Calculations on La_Zr-Ta_Zr in monoclinic ZrO2 in P21/c (charge -1, spin 1/2, about C1 symmetry, nucleus: Zr with 7 O at 2.05 to 2.27 Å, 3.41 Å from the atom with the most spin) with DFT-HSE06 (remark: hardly checked against measurements for such a metal; the isotropic part is numerically unsure by about 3 MHz; the isotropic part lacks core polarization) yield a ⁹¹Zr Fermi contact term A_iso of -12.7 MHz.